DFT results

1. otherwise H-saturated Ge(001)(2×1), reaction SiHCl3(g) → SiHCl2* + Cl* (dissociative adsorption; SiHCl2 goes to the Ge atom and Cl to the Sn atom) at the two atoms of one dimer (bare Ge and bare Sn), lateral cell area of 2.56 nm²: r2SCAN+rVV10 d(Si–Ge) at the TS (bond formed) 2.73 Å, d(Cl–Sn) at the TS (bond formed) 2.72 Å, TS bond length of the Si–Cl bond that is cleaved 2.21 Å, lower bound on ν_imag at the transition state 44 1/cm